| Crystal | Space group | Case | Functional | Cell volume per atom [Å^3/atom] |
|---|---|---|---|---|
| hexagonal WPBr | P-6m2, no. 187 | - | PBE+D3(BJ) | 17.8 |
| rhombohedral ordered In0.5Al1.5O3 | R-3, no. 148 | R-3 ordering, 50% unlike pairs | MACE-MPA-0 (machine-learned potential) | 9.8 |
| tetragonal ZrV2H4 | I4_1/a, no. 88 | - | PBE | 8.4 |
| monoclinic Hf2TiTaN4 | P2/m, no. 10 | - | MACE-MPA-0 (machine-learned potential) | 10.9 |
| monoclinic GaAl3Sb2As2 | Pm, no. 6 | +2% axial strain in the [010] direction | r²SCAN | 26.3 |
| monoclinic Si4GeCSn2 | Cm, no. 8 | (001) biaxial strain, ε = -0.75% | TPSS | 21.0 |
| orthorhombic GeSi2 | Imm2, no. 44 | at 0.5 GPa | Tersoff (force field) | 20.7 |
| CeHgSn | P63mc | - | PBEsol | 25.1 |